Simulation summary

α-aluminum(III) oxide, C replacing Al (C(Al)), net magnetization 1 μB (q = 0), 0 μB (q = -1)
functional: DD-r2SCAN
remark: it has rearranged away from the named sites
E(-/0) - E_VBM: 6.25 eV
E_CBM - E(-/0): 3.89 eV

initially bare Si(100), with buckled dimers (p(2×2)), after adsorbing 0.8 S per nm², 1.18 nm² cell
functional: r2SCAN+rVV10
q_Si from Bader analysis before modification, averaged over surface Si that will bond to 1 added S: -0.01 e
mean net atomic charge (Bader) after modification, surface Si with 1 added S neighbours: 0.47 e
d_bb(Si–Si), mean over intact back bonds, before modification, surface Si bonded to 1 added S: 2.352 Å
⟨d(Si–Si)⟩ of the intact back bonds after modification for surface Si bonded to 1 of the added S atoms: 2.331 Å

reaction chd* → cyclo[CH2CHCHCHCHCH]* + H* on Si/Ti-terminated C54-TiSi2(131) (axes a < b < c), chd: 1,3-cyclohexadiene
functional: rev-vdW-DF2
C-H bond length in the transition state (breaking bond): 1.88 Å
imaginary frequency of the transition state (magnitude, rigid slab): 114 cm⁻¹
net Bader charge of the adsorbate at the transition state: -1.31 e
E_ZPE(TS) − E_ZPE(IS): -0.13 eV

hexagonal 2H-WS2 (P63/mmc) with W sites 3.12% occupied by V (5.7×10²⁰ dopants/cm³), layered bulk crystal, periodic neutral dopants, pristine r2SCAN+rVV10 cell, no SOC
functional: HSE06 on r2SCAN+rVV10 geometries
remark: this method missed its lab check
conductivity effective mass along c for the undoped host with rigid bands at the same hole concentration: 0.861 m₀
optical effective mass perpendicular to the c axis of the undoped host in the rigid-band approximation at the same hole concentration: 0.659 m₀

bilayer of GaSe-type GaInS2 (S-In-Ga-S from the bottom) on SnSe2 in AbC CaaC stacking, stacking order: bottom → top, anions: uppercase, in-plane lattices: strained to match
functional: rev-vdW-DF2
remark: not checked against measurements; sensitive to the choice of valence shells
energy relative to AbC AbbA stacking: 78.64 meV per unit cell
vertical separation between the closest atomic planes of neighboring layers: 3.703 Å

reaction Ru(EtCp)2* → Ru(EtCp)* + (EtCp)* on Al-terminated RuAl(100) precovered with 14.9 Al per nm², lateral cell area: 1.61 nm²
functional: rev-vdW-DF2
remark: this method missed its lab check on clean surfaces' barriers; the barrier may be too high, as the path starts above the reactants' lowest state; the layer is metastable; the path may rise further; only an estimate, as no saddle converged
activation energy from the adsorbed reactant: 2.74 eV
TS energy vs. gas-phase reactant: 1.77 eV

otherwise hydrogen-covered germanium (001)-(2×1) surface, reaction Al(CH3)3(g) → Al(CH3)2* + CH3* (dissociative adsorption) at the two atoms of one dimer (bare Ge and bare Ge), lateral cell area of 2.56 nm²
functional: HSE06-D3(BJ)//r2SCAN+rVV10 with a ωB97M-V cluster correction
remark: not checked against measurements
adsorption energy before reaction (negative if bound): -0.84 eV
ΔE_rxn from the separated reactants to the product: -2.00 eV

the reaction HCOOH* → CHOH* + O* on Ir(211) precovered with 12.8 F per nm², 1.09 nm² cell
functional: harmonic transition-state theory on RPBE//rev-vdW-DF2
remark: the layer rearranges into a higher form than its reference, and a lower one may exist; the barrier may be too low, as DFT didn't follow the whole path
log10(k_f/s⁻¹) at 200 °C: -18.3
log10(k_f/s⁻¹) at 300 °C: -12.9
log10(k_f/s⁻¹) at 400 °C: -9.2
log10 of the reverse reaction rate per site in s⁻¹ at unit coverages and 300 °C: -7.2
log10(s_r) at 300 °C, with s_r the reactive sticking coefficient without blocking by the layer: -28.7

interstitial H near the interface of Al2O3 on Ge(001), 6.8 Å into the Ge from interface 2, the lower (001) face of Ge against Al2O3, bonded to 2 Ge at charge +1, bonded to 1 Ge at charge -1
functional: DFT-r2SCAN
remark: one site in one model; the same calculation in HSE06 missed its lab check
thermodynamic transition level ε(+1/-1) relative to the Ge valence band maximum: 0.17 eV

amorphous SiO2 surface carrying 4.1 × 10¹⁴ OH/cm², band of the antisymmetric Si-O stretch of O bonded to Mo and Si (one mode per cell) at the reacting site after the step O-H* + (O)2MoCl3* → (O)3MoCl2* + HCl (earlier: MoCl5 binds at O-H and loses Cl as HCl, then the grafted group loses Cl as HCl to another O-H), A_cell = 1.5 nm²
functional: DFT-PBEsol
remark: such values missed their lab check in r2SCAN+rVV10; one small patch, and a learned potential made the glass; the product may have lower forms
ω_harm: 799 cm⁻¹

trigonal Te (P3121), interstitial Mo
functional: DFT-HSE06
remark: a lower state may be missing; a further charge may be stable; this method missed its lab check
lower limit of the stable charge states: 0.00 e

reaction AlH3(N(CH3)3)* → AlH2(N(CH3)3)* + H* on Al-terminated θ-CuAl2(001) precovered with 6.2 I per nm², lateral cell area: 1.46 nm²
functional: optB88-vdW//rev-vdW-DF2
remark: the same calculation in rev-vdW-DF2 missed its lab check on clean surfaces' barriers; it binds differently on the clean surface
change in apparent activation energy relative to the clean surface, both measured from the gas phase: 0.53 eV

amorphous Si3N4 with surface concentrations [F] = 4.3 nm⁻² and [NH] = 4.3 nm⁻², etch step (*N)2(*NH)SiF + HF(g) + NH3(g) → (*N)2SiF2···*NH2 + NH3(g) (HF adding across the Si-N back bond (to *NH), with NH3 as the proton's relay), Si site, starting neighbours F 1.59 Å, N 1.69 Å, N 1.80 Å, N 1.84 Å, 1.16 nm² surface cell
functional: rev-vdW-DF2//r2SCAN+rVV10
remark: r2SCAN+rVV10 missed its lab check on barriers; its edge-sharing tetrahedra may be unusually reactive; one patch of a glass that a learned potential made; one site of one small amorphous model; other bonds change too; the surface is metastable, as it has a lower form
E_a (from the adsorbed state): 0.51 eV
barrier height relative to the separated reactants: -0.88 eV
backward activation energy E_a,b (adsorbed products as reference): 2.47 eV
effective activation energy E_a,eff (largest rise from any state to any subsequent state, desorption included): 0.68 eV

w-aluminium nitride, Zn–H complex (Zn(Al)–H(i)), net magnetization 1 μB (q = -1), 0 μB (q = -2)
functional: HISS
remark: one charge is never the lowest (negative U); the pair isn't bound at some charges; such values missed their lab check
Franck–Condon energy E_FC in final charge state -1, from the ground-state geometry of initial charge state -2: 1.40 eV
Huang–Rhys factor in charge state -1, starting from the geometry of charge state -2: 20
effective phonon energy ħΩ in charge state -1, along the -1/-2 configuration coordinate: 65 meV
Franck–Condon energy E_FC in final charge state -2, from the ground-state geometry of initial charge state -1: 1.72 eV
Huang–Rhys factor in charge state -2, starting from the geometry of charge state -1: 22
effective phonon energy ħΩ in charge state -2, along the -1/-2 configuration coordinate: 75 meV

a (110) superlattice of perovskite BaTiO3 and BaZrO3, 2 and 2 cation planes in turn, stress-free, space group Pma2, pseudocubic axes a ≤ b
functional: r2SCAN+rVV10
remark: not checked against measurements
mean polar displacement Δ_Ti along a: 0.000 Å
mean polar off-centring of titanium along the b axis: 0.000 Å
average Ti polar off-centering along c: 0.192 Å

gas-phase dissociative ionization e⁻ + Ni(dmae)2 → Ni(dmae) + dmae⁺ (rearranged) + 2 e⁻, dmae: 2-dimethylaminoethoxo
functional: B2GP-PLYP-D3(BJ)//ωB97X-D3(BJ)
remark: not checked against measurements; spin-contaminated; an electronic state is unsure
thermochemical threshold E_th(0 K): 9.88 eV

WBr5(a) → WBr4(a) + Br(a) on Si-terminated t-WSi2(112) predosed to a coverage of 7.2 H atoms/nm², lateral cell area: 1.24 nm²
functional: RPBE//rev-vdW-DF2
remark: the layer rearranges into a higher form than its reference, and a lower one may exist; any barrier to entering the layer is left out; the top lies below the separated reactants or products
TS energy vs. gas-phase reactant: 0.12 eV

2H-molybdenum(IV) selenide (P63/mmc), Au replacing Mo (Au(Mo))
functional: DD-RSH-CAM
ZPL (e⁻ capture at q = 0): 0.79 eV
reorganisation energy λ for electron capture by a centre of charge 0: 0.16 eV
mean phonon energy of the q → q − 1 electron-capture transition with q = 0: 16 meV
lower bound on the electron–phonon coupling strength (Huang–Rhys S) for electron capture at defect charge 0: 10.0
classical CC-diagram barrier to nonradiative electron trapping by a defect of charge 0: 0.61 eV
luminescence peak if a centre of charge 0 captures an electron radiatively: 0.63 eV

amorphous oxide with a metal composition of In:Ga:Zn = 5:1:6, Zn atom (neighbours O at 1.97, 1.99 and 2.03 Å; H at 1.54 Å; nearest metal Zn at 2.97 Å; 1.54 Å from the defect) at an O vacancy with one H 2.6 Å away (charge -1; as H on metal; the missing O was bonded to 2 In and 2 Zn; the metals nearest to the vacant site are In at 1.6 Å, In at 1.9 Å, Zn at 2.6 Å, Zn at 2.7 Å and Zn at 2.9 Å)
functional: HSE06 ΔSCF on r2SCAN geometries
remark: not checked against measurements; a learned potential made the glass; it may ionize in a larger cell; metals trap two of the electrons, and in HSE06 such forms are almost never as stable as charge +1; without the cell's charged background, about 0.2 eV higher per unit of positive charge
Zn 2p BE shift vs. mean Zn BE of the defect-free film: 0.09 eV

the gas-phase dissociative ionization e⁻ + AcOtBu → OtBu + CH3CO⁺ + 2 e⁻, parent molecule: tert-butyl acetate
functional: CCSD(T)//ωB97X-D3(BJ)
thermochemical threshold E_th(0 K): 11.18 eV

aqueous-phase HCl attack that cleaves the In–O bond of the In-silicate model cluster In(OH)2(H2O)-OSi(OH)3, 3 extra explicit H2O, [preassociated etchant] = 1 M, via initial coordination of the entering group to the metal
functional: r2SCAN-D4/SMD//B3LYP-D4
remark: this method missed its lab check; the metal has fewer neighbors than in many solids, so may react far more easily than its film; the metal may hold too few waters; ωB97M-V's barriers on metals are below measured ones; forms with a further bridge, which can be much lower, were left out
Δ‡G at 25 °C (greatest increase from the reactants or any preceding local minimum): 25.8 kJ/mol
log10 of the pseudo-first-order Eyring rate constant per bond in s⁻¹ at 25 °C and 1 mol/L preassociated etchant: 8.3

interstitial oxygen in amorphous indium zinc oxide (In:Zn = 1:1)
functional: DFT-r2SCAN
remark: a learned potential made the glass; not checked against measurements, and a related check on crystals missed
standard deviation across defect sites of the 0/-2 thermodynamic transition level measured from the valence band edge: 0.14 eV

the reactant complex of the gas-phase ligand exchange RuHF4 + AlH3 → RuH2F3 + AlH2F, quartet
functional: ωB97X-V
Ru-F bond length (bond that breaks during the reaction): 2.06 Å
bond order (Mayer) of the Ru–F bond broken on going from reactants to products: 0.34
Al-H bond length (bond that breaks during the reaction): 1.67 Å
bond order (Mayer) of the Al–H bond broken on going from reactants to products: 0.70
separation of the ruthenium and hydrogen atoms between which the reaction forms a bond: 3.93 Å
MBO of the Ru–H bond that forms in the reaction: 0.00

amorphous In-Zn-O with In:Zn = 2:1, In atom (bonded to 6 O; 3.83 Å from the defect) at an O vacancy (charge +2; the missing O was bonded to 1 In and 3 Zn; nearest metals Zn at 1.9 Å, Zn at 2.3 Å, Zn at 2.4 Å, In at 2.5 Å and In at 3.3 Å)
functional: HSE06 on r2SCAN geometries
remark: such values missed their lab check, which had only other elements; a learned potential made the glass; the sign means little, as η is near 1
C_Q(¹¹⁵In): -308 MHz

bare Ta(110) surface, O atom (bonded to C, and to 3 Ta of the surface) of intact adsorbed acetylacetone (enol), surface coverage 0.81 nm⁻²
functional: r2SCAN ΔSCF on r2SCAN+rVV10 geometries
remark: its lab check passed, but had no case like this
BE(O 1s) relative to the Fermi edge with single-line experimental calibration: 531.93 eV

an N vacancy near the interface of amorphous Al2O3 on amorphous Si3N4, 3.1 Å into the amorphous Si3N4 from interface 2, at a site bonded to 3 Si
functional: DFT-r2SCAN
remark: one site in one model; the carrier is trapped on other atoms nearby; not converged with the cell's size; the same calculation in HSE06 missed its lab check
effective correlation energy U_eff at charge state +2: -0.28 eV
effective correlation energy U_eff at charge state +1: 3.01 eV

the aqueous cleavage of the Ge-Ge bond of Ge(SiH3)2(OH)-GeH3 (a cluster model of SiGe) by OH⁻, 3 further explicit waters, etchant at 1 mol/L, associative path
functional: r2SCAN-D4/SMD//B3LYP-D4
remark: this method missed its lab check; the change with temperature is unreliable; ωB97M-V's barriers for Ge and SiGe are far above those from measured etch rates
log10 of the per-bond transition state theory rate in s⁻¹ at 80 °C in 1 M etchant: 1.1

rutile TiO2 with 2 La for Ti and 1 O vacancy in 16 formula units, lowest arrangement found, stress-free, space group P1, the ideal rutile cell's axes a ≤ b, single domain at 0 K and fixed strain
functional: DFT (LDA)
remark: the same calculation in r2SCAN+rVV10 missed its lab check; the rutile cell is partly reconstructed; the rutile cell can't hold a distortion that may lower it; the cell is polar, so this may be a frozen ferroelectric's response; undoped rutile TiO2 comes out much too soft
total (electronic + ionic) dielectric constant along b: 61.1

a-HfO2 between two Ti3AlC(001) contacts, F on O's site (1.8 Å into the amorphous HfO2 from the electrode's outer plane; nearest its centre are F at 0.0 Å, Al at 1.9 Å and Hf at 2.3 Å) in a stack
functional: PBEsol on r2SCAN geometries
remark: atoms' shifts narrowly missed their lab check; one small model of the interface; the stack's own moments are left out
change in initial-state Al 2p binding energy caused by the defect at one atom 1.9 Å from its centre: 0.26 eV
initial-state contribution to the defect-induced Hf 4f binding-energy shift ΔE_B, averaged over 2 atoms at a distance of 2.3 Å from the defect center: 0.33 eV
initial-state contribution to the defect-induced O 1s binding-energy shift ΔE_B of an individual atom 2.6 Å from the defect center (algebraically lower of 2 distinct shifts at that distance): 0.08 eV
defect-induced ΔE_B(O 1s) (initial state, one atom 2.6 Å from the defect center, higher of 2 distinct values there): 0.15 eV
change in initial-state O 1s binding energy caused by the defect at one atom 2.8 Å from its centre: 0.12 eV
change in initial-state O 1s binding energy caused by the defect at one atom 3.0 Å from its centre: 0.13 eV

Ge4Se3S (P-1), Sc replacing Ge (Sc(Ge)), chemically ordered alloy, 2i lattice site, coordination shell of 1 S and 2 Se with mean radius 2.53 Å
functional: DFT-HSE06
remark: this method missed its lab check on levels
0–0 transition energy for hole capture starting from charge state 0: 1.24 eV
lattice relaxation energy for hole capture by the 0 charge state: 0.16 eV
average phonon energy ⟨ħω⟩ for hole trapping at a defect of charge 0: 28 meV
lower bound on the HR factor for hole capture at charge 0: 5.8
classical nonradiative hole-trapping barrier (defect charge 0 before capture): 1.79 eV
emission maximum assuming radiative hole capture by a center of charge 0: 1.08 eV

fluorinated bixbyite In2O3(111), with 3.4 bridging F per nm², recoil ejection of O from the surface, kick 25° from the outward normal at a random open azimuth to the O atom, which has 3 O-In bonds to the surface and lies 0.63 Å below the highest atom, 1.78 nm² cell at 0 K
functional: r2SCAN+rVV10 on r2SCAN geometries
remark: not checked against measurements
energy to remove a neutral O atom to infinity without relaxation: 6.33 eV

amorphous InGaZnO4 of low density (5.24 g/cm³), O atom (bonded to 1 In, 1 Ga and 2 Zn; 3.93 Å from the defect) at interstitial H (charge +1; as a hydroxyl; nearest metals Zn at 2.5 Å, Zn at 2.6 Å, Ga at 3.3 Å, Zn at 3.4 Å and In at 3.4 Å)
functional: HSE06 on r2SCAN geometries
remark: such values missed their lab check; a learned potential made the glass; includes a lasting rearrangement of the glass; the sign means little, as η is near 1
¹⁷O quadrupolar coupling constant C_Q: -3.30 MHz